Calculated properties

formula & case & theory & remark & Ea from the adsorbed reactant [eV] \\
\hline
reaction SiH3N(CH3)2* → SiH2N(CH3)2* + H* on Si-terminated IrSi(011) (axes b < a < c) precovered with 2.5 CH2CHCH2 per nm² & in-plane cell area 1.57 nm² & RPBE//rev-vdW-DF2 & the layer rearranges into a higher form than its reference, and a lower one may exist; it may split as it lands; the reactant is unbound in this method, so this means little & 0.19 \\